Computed values

r²SCAN gives a random alloy of MoIr1−xRhx (x = 0.767) (Pmma) a volume of 14.5 Å^3/atom. r2SCAN+rVV10 predicts that a (110)-oriented MgCdTe2 surface (Pmc21) (top layer MgCdTe2, then MgCdTe2, from the bulk band edges) has a valence band maximum below the vacuum level of 5.91 eV. r²SCAN gives the (001) surface of WMn2B4 (Immm) (ending in Mn over B) a scalar surface stress ½ Tr f (positive if tensile) of 0.7 N/m. r²SCAN predicts that a (001)-oriented LaRhIrGe2 surface (P4/nmm) (top layer a half layer of La, then Ge and, on the other side, top layer a half layer of La, then Ir) has an averaged surface energy E_surf of 1.55 J m⁻² and a mean direction-averaged surface stress (tensile positive) of 1.3 N/m. r²SCAN predicts that a random alloy of (CuxP1−x)2O (x = 0.75) (Pn-3m) (remark: The cell didn't keep the structure that is given, since its atoms moved up to 2.7 Å from their sites and it was strained by 6%, so its values are those of a distorted form) has an E_f of -0.49 eV/atom. r²SCAN predicts that Sc4PdAg3 (P4/mmm) has a theoretical VBM–CBM gap of 0.00 eV. r²SCAN gives a random alloy of BaZrxSn1−xO3 (x = 0.619) (Pm-3m) an average Zr–O nearest-neighbor distance of 2.10 angstrom and an average Sn–O nearest-neighbor distance of 2.07 angstrom. r²SCAN predicts that a (0001)-oriented TbAl2Si2 surface (P-3m1) (top layer Al, then Si) has a work function φ of 4.21 eV. r²SCAN gives a (11-1)-oriented InF2 surface (C2/c) (top layer a half layer of In, then F) a change in distance of the outermost In atoms from the slab midplane on relaxation of -0.01 angstrom. r2SCAN with HSE06 band edges predicts that the F self-interstitial (F_i) in barium magnesium fluoride (Cmc21) has a transition level ε(0/+1) measured from the VBM of 1.23 eV, a transition level ε(0/+1) measured down from the CBM of 8.08 eV, a transition level ε(-1/0) measured from the VBM of 2.51 eV and a transition level ε(-1/0) measured down from the CBM of 6.80 eV. r²SCAN gives a (100)-oriented trimanganese silicide surface (Pmmn) (top layer Mn3Si, then Mn3Si) a surface formation energy of 1.62 J m⁻². r2SCAN+rVV10 predicts that the (001) surface of CaY2Se2S2 (P2/m) (ending in half a plane of Ca over Se) has a change in distance of the outermost Ca atoms from the slab midplane on relaxation of -0.39 angstrom.